Calculated properties

At the a mean-field microkinetic model on rev-vdW-DF2 (worse than guessing on published processes) level, thermal ALD of Ru on Ru(0001) from Ru(acac)2(CO)2, then Zn(C2H5)2 (doses: 10 Pa for 2 s then 100 Pa for 10 s, with 5 s purges, acac: acetylacetonate) (remark: this model missed its lab check; the model has no sink for the precursor's carbon, so any that stays limits growth; no growth of Ru, with solid C favoured; that may be false, as this functional puts deposition too far uphill) shows a net per-cycle Ru growth at 100 °C of 0.00 atoms/nm², a net per-cycle Ru growth at 200 °C of 0.00 atoms/nm², a net per-cycle Ru growth at 300 °C of 0.00 atoms/nm² and a net per-cycle Ru growth at 400 °C of 0.00 atoms/nm².